{"compound": "Sc5Co2In4", "space_group": "Pbam", "system": "(100) surface, 7.5 Å film", "method": "SevenNet-l3i5 (machine-learned potential)", "surface energy [J/m^2]": 0.90}
{"compound": "Cu₂HfS₃", "space_group": "P2₁/m, monoclinic", "system": "(010) facet, film 3.6 angstroms in thickness", "method": "optB88-vdW", "remark": "doubtful: it includes the strain energy of another functional's geometry", "surface energy [J/m^2]": 0.50}
{"compound": "MnNiSn", "space_group": "P63/mmc", "system": "(11-20) surface, 6.5 Å film", "method": "HSE06", "remark": "doubtful: it includes the strain energy of another functional's geometry", "surface energy [J/m^2]": 1.08}
{"compound": "CoPt₃", "space_group": "I4/mmm, tetragonal", "system": "(100) facet, film 3.8 angstroms in thickness", "method": "PBEsol+DMFT", "largest long-lived d-shell local moment in the paramagnetic state [Bohr magnetons]": 1.922, "max. instantaneous d moment [Bohr magnetons]": 2.017}
{"compound": "PtSSe", "space_group": "C2/m", "system": "sheet, 2 layers", "method": "BEEF-vdW", "calculated direct gap E_g,dir [eV]": 1.216}
{"compound": "VPd3", "space_group": "Pm-3m", "system": "Lu substituting for V, 1 in 8", "method": "HSE06", "density of states N(E) averaged over approximately E_F ± 0.4 eV [states/eV per atom]": 0.488, "spin polarization near E_F [%]": 41.11, "net spin magnetic moment per cell [Bohr magnetons]": 11.69, "largest local magnetic moment (spin contribution) [Bohr magnetons]": 2.019}
{"compound": "La3Co2Ge4", "space_group": "C2/m", "system": "(010) surface, 4.2 Å film", "method": "GGA-PBEsol", "E_vac − E_F [eV]": 3.02}
{"compound": "InAsS₃", "space_group": "Pnma, orthorhombic", "system": "point defect Bi_As, 1 of 8 replaced", "method": "SevenNet-0+D3(BJ) (machine-learned potential)", "substitutional energy [eV]": -0.88}
{"compound": "Pd₈CuGe₂", "space_group": "Immm, orthorhombic", "system": "(001) facet, film 17.2 angstroms in thickness", "method": "SOGGA", "density of states N(E) averaged over approximately E_F ± 0.2 eV [states/eV per atom]": 0.554}
{"compound": "In₂Ga₃P₄As", "space_group": "Cm, monoclinic", "system": "(010) facet, film 6.0 angstroms in thickness", "method": "MS-PBEl", "conduction band minimum below the vacuum level [eV]": 4.60}
{"compound": "TiCu₂Al", "space_group": "P6₃/mmc, hexagonal", "system": "(101̄0) facet, film 7.1 angstroms in thickness", "method": "LDA", "E_vac − E_F [eV]": 4.26}
{"compound": "WC-type zirconium monotelluride", "system": "point defect P_Te, 1 of 18 replaced", "method": "r²SCAN", "a [Å]": 3.794, "c [Å]": 3.847, "mean dopant–neighbour distance over the 6 closest atoms [Å]": 2.761, "volumetric strain based on volume per atom [%]": -1.138}
{"compound": "Nb₈CN₄", "space_group": "P4/mmm, tetragonal", "method": "GGA-PBEsol", "density of states N(E) averaged over approximately E_F ± 0.4 eV [states/eV per atom]": 0.584}
{"compound": "Rh₇Sn", "space_group": "Fm3̄m, cubic", "system": "point defect Ge_Sn, 1 of 4 replaced", "method": "HSE06", "density of states N(E) averaged over approximately E_F ± 0.4 eV [states/eV per atom]": 0.725}
{"compound": "Mo₂S₂SeTe", "space_group": "Pm, monoclinic", "system": "free-standing 2D crystal, 3 layers thick", "method": "LDA", "remark": "doubtful", "conduction band minimum below the vacuum level [eV]": 4.05}
{"compound": "Cs₇KCd₄Pb₄", "space_group": "P1, triclinic", "system": "dopants far apart", "method": "BEEF-vdW", "remark": "doubtful: it includes the strain energy of another functional's geometry", "pair binding energy (negative = bound) [eV]": -0.015}
{"compound": "NbRh₅Si", "space_group": "P4/mmm, tetragonal", "system": "neutral point defect Rh_Nb, 28-atom supercell, referenced to the pure elements", "method": "r²SCAN", "energy of formation [eV]": 2.95}
{"compound": "BaSr2Si3O9", "space_group": "R3m", "method": "GGA-PBEsol", "volume [Å³ per atom]": 11.1}
{"compound": "NbAu₂", "space_group": "Cmmm, orthorhombic", "method": "r2SCAN+SOC", "calculated electronic band gap [eV]": 0.00}
{"compound": "CsRb2IrO4", "space_group": "I-4m2", "method": "HLE16", "largest local magnetic moment (spin contribution) [Bohr magnetons]": 0.888}
{"compound": "Ba2PdCuP2", "space_group": "P-6m2", "system": "(11-20) surface, 4.2 Å film", "method": "SevenNet-0 (machine-learned potential)", "surface energy [J/m^2]": 0.52}
{"compound": "AgPt₃Cu₂Al₁₀", "space_group": "Amm2, orthorhombic", "method": "MACE-MPA-0 (machine-learned potential)", "formation energy from the elements [eV atom⁻¹]": -0.36}
{"compound": "NbNi₇", "space_group": "P6̄m2, hexagonal", "system": "point defect Cu_Ni (site 3 of 3), 1 of 21 replaced", "method": "r²SCAN", "a [Å]": 5.049, "c [Å]": 4.094, "mean dopant–neighbour distance over the 12 closest atoms [Å]": 2.533, "volumetric strain based on volume per atom [%]": 0.423}
{"compound": "BaIrAlO6", "space_group": "P312", "system": "(11-20) surface, 7.6 Å film", "method": "TM", "valence band maximum below the vacuum level [eV]": 5.72}
{"compound": "Sc₄CN", "space_group": "C2/m, monoclinic", "system": "(010) facet, film 6.5 angstroms in thickness", "method": "r²SCAN", "surface energy [J/m^2]": 1.94}
{"compound": "InGaP₂", "space_group": "P1, triclinic", "system": "point defect Zn_Ga (site 2 of 2), 1 of 8 replaced", "method": "r2SCAN+D3(BJ)-ATM", "substitutional energy [eV]": 1.03}
{"compound": "Ti4InBiN2", "space_group": "P-6m2", "method": "HISS", "density of states N(E) averaged over approximately E_F ± 0.4 eV [states/eV per atom]": 0.446}
{"compound": "Rb4TlF5", "space_group": "I4", "system": "neutral Tl vacancy, 40-atom cell", "method": "WC", "net spin magnetic moment per cell [Bohr magnetons]": 1, "largest local magnetic moment (spin contribution) [Bohr magnetons]": 0.369}
{"compound": "V₂CrS₆", "space_group": "C2/m, monoclinic", "method": "rVV10", "magnetization M [μB per atom]": 0.21}
{"compound": "Fe4TeSe3S4", "space_group": "Cm", "method": "PBEsol+DMFT", "calculated electronic band gap [eV]": 0.29}
{"compound": "CdZnSi₂As₄", "space_group": "I4̄, tetragonal", "system": "point defect Tl_Cd, 1 of 5 replaced", "method": "r²SCAN", "a [Å]": 5.780, "c [Å]": 11.01, "mean dopant–neighbour distance over the 4 closest atoms [Å]": 2.716, "volumetric strain based on volume per atom [%]": 1.265}
{"compound": "NaSO₄", "space_group": "P1̄, triclinic", "system": "(001) facet, film 17.3 angstroms in thickness", "method": "r2SCAN+D3(BJ)", "conduction band minimum below the vacuum level [eV]": 3.15}